amorphous MoO3 with 4.1 OH per nm² (a model of molybdenum's native oxide), MoO2Cl2 adsorbed on a full inhibitor layer of aniline (bound by aniline + OH* → C6H6N* + H2O; 2.7 per nm²), 1.46 nm² cell, gas at 10 Pa
functional: transition-state theory on rev-vdW-DF2//r2SCAN+rVV10
remark: not checked against measurements; one patch of a glass that a learned potential made; with estimated vibrations
lg θ_eq for molecular adsorption at 400 °C, with no reactions considered: -9.6